Calculated properties

We ran PBEsol+DMFT on PdPt2NiGe2 (P3m1) and found that its calculated VBM–CBM gap is 0.0 eV.
When MgSc4Zr (P4/mmm) is calculated with PET-MAD-S 1.6 (machine-learned potential), the bulk modulus B is 48 GPa.
When AgCeSi2 (Cmcm, orthorhombic) is calculated with HSE06 hybrid DFT (remark: doubtful: it includes the strain energy of another functional's geometry), the ΔE_f is -0.7 eV/atom.
When the (10-11) surface of CoSb2O6 (P-31m) (9.4 Å film) is calculated with MACE-MPA-0 (machine-learned potential) (remark: not the ground state), the γ_surf is 0.8 J m⁻².
When Al5N6Sc (P31m, trigonal) is calculated with HSE06 hybrid DFT, the a is 5.513 angstrom, the lattice parameter c is 4.988 angstrom, the D_calc is 3.338 g/cm³, the mean nearest-neighbour distance is 1.898 angstrom and the separation of the closest pair of atoms is 1.863 angstrom.
We ran r2SCAN meta-GGA on Au4CaPdPt (I-4m2, tetragonal) and found that its D_calc is 14.46 g/cm³, its mean nearest-neighbour distance is 2.785 angstrom, its a is 6.911 angstrom, its lattice parameter c is 5.430 angstrom, its average distance from Pd to its 10 nearest neighbors is 2.811 angstrom and its average distance from Pt to its 10 nearest neighbors is 2.811 angstrom.
When W substituting for Zr in AlB2-type ZrB2 (P6/mmm) (1 in 8) is calculated with AM05, the mean density of states in a window of roughly ±0.4 eV centred on E_F is 0.179 states/eV per atom.
We ran r2SCAN meta-GGA on neutral Va(Ga) in calcium gallate (Fd-3m, cubic) (supercell size: 28 atoms) and found that its total spin moment per cell is 3 μB and its largest atomic spin magnetic moment is 0.476 μB.
When the (100) surface plane of PtZn3 (I4/mmm, tetragonal) (film thickness 7.6 Å) is calculated with DFT (PBEsol), the mean density of states in a window of roughly ±0.2 eV centred on E_F is 0.342 states/eV per atom.
When Mg2PbS3 (P-3m1, trigonal) is calculated with DFT (PBEsol), the ΔE_f is -1.1 eV/atom.
When the (101) surface of La2Rh2Pd (P4/mbm) (12.0 Å film) is calculated with EV93, the mean density of states in a window of roughly ±0.2 eV centred on E_F is 0.410 states/eV per atom.
We ran MS1 on In(Cd) (site 1 of 3) in Cd3Hg5Se8 (Pm, monoclinic) (sublattice concentration 1/6) (remark: doubtful: it includes the strain energy of another functional's geometry) and found that its substitution energy E_sub is 0.4 eV.
When the (101) surface of Ca2Rh (I4/mcm) (11.5 Å film) is calculated with r2SCAN+SOC, the mean density of states in a window of roughly ±0.2 eV centred on E_F is 0.590 states/eV per atom.
We ran mBEEF on the (10-11) surface plane of La2Pd6Sn (P-3m1, trigonal) (film thickness 11.6 Å) and found that its WF is 2.9 eV.
We ran HSE06 hybrid DFT on a neutral O vacancy (3-fold site) in LuAlO3 (Imma) (40-atom cell, from the pure elements) (remark: doubtful: it includes the strain energy of another functional's geometry) and found that its formation energy is 6.8 eV.
When the (110) surface plane of MgMoTi2 (P4/mmm, tetragonal) (film thickness 6.8 Å) is calculated with WC, the calculated VBM–CBM gap is 0.0 eV.
We ran r2SCAN meta-GGA on the (110) surface plane of NbTaW2 (Fm-3m, cubic) (film thickness 11.3 Å) and found that its mean density of states in a window of roughly ±0.2 eV centred on E_F is 0.770 states/eV per atom.
We ran DFT (PBEsol) on FeIr4Ru (Pmmm, orthorhombic) and found that its cell volume per atom is 13 Å³/atom.
We ran DFT-LDA on NiTi2 (Fd-3m, cubic) (remark: doubtful: it includes the strain energy of another functional's geometry) and found that its ΔE_f is -0.3 eV/atom. As measured, it has a formation enthalpy of -80.4 kJ/mol (298 K).
We ran PET-MAD-S 1.6 (machine-learned potential) on Ir3Pt (P4/mmm, tetragonal) and found that its ΔE_f is 0.0 eV/atom.
We ran HSEsol on TiMoB4 (P6/mmm) and found that its mean density of states in a window of roughly ±0.4 eV centred on E_F is 0.275 states/eV per atom.
When Fe12GeSi3 (Pm-3m, cubic) is calculated with TM (remark: doubtful: it includes the strain energy of another functional's geometry), the ΔE_f is -0.3 eV/atom.
We ran r2SCAN meta-GGA on AgBiMg (F-43m, cubic) and found that its cell volume per atom is 25 Å³/atom.
When a neutral S vacancy (next to 3 Ga) in AgGa2S3I (P1) (35-atom cell) is calculated with DFT (PBEsol), the average outward displacement of the defect's nearest neighbors is -0.114 angstrom and the displacement d_max of the most displaced host atom is 0.512 angstrom.